Simulation summary

Formula, Space group, Case, Method, Remark, Electron effective mass m* [m_e]
Bi1 H1 Mg1 Ra1, #156, -, HSE06, -, 0.22
Ge1 Mg1 O3, #146, ordered R3 structure with 88% unlike-atom pairs, PBEsol, -, 0.31
S3 Zr1, #63, +1.5% axial strain in the [001] direction, GFN1-xTB (tight binding), doubtful: it relaxed to a cell whose proportions differ from the given one's by over 8%, 0.59
Ge1 Hg3 O4, #1, -, rev-vdW-DF2, -, 0.60
F3 K3 O3 Te1, #146, -, PBEsol, -, 0.77
VNbO5, P4/nmm, +0.75% uniaxial strain along [100], rev-vdW-DF2, doubtful, 1.50
Cs2CoSeSF, Cm, "+2% uniaxial strain along [11-20], other dimensions held", PBEsol, doubtful, 0.82
K2MgI4, Cmmm, -, r2SCAN, -, 0.40
ordered Mo₀.₂₅W₀.₇₅S₁.₇₅Te₀.₂₅, #156, -, GFN1-xTB (tight binding), doubtful: it relaxed to a cell whose proportions differ from the given one's by over 8%, 0.89
Ca3 O6 Sc2, #139, constrained to the Ca₃Al₂O₆ lattice, LAK, -, 0.72
Cl6 In1 Na2 Sc1, #146, +0.75% axial strain in the [11̄00] direction, PBEsol, doubtful, 4.95
Cd1 O3 Sn2, #31, constrained to the Sn₂MgO₃ lattice, LDA, -, 0.26
RbCrS2, C2/c, -, r2SCAN, doubtful, 1.96
SrTa2V2O11, Cm, -, r2SCAN, -, 1.04
Li7 O6 Ta1, #146, -, LMBJ, doubtful, 5.11
ordered Mg₀.₂₅Cd₀.₅Zn₀.₂₅Te, #111, -, GAM, -, 0.09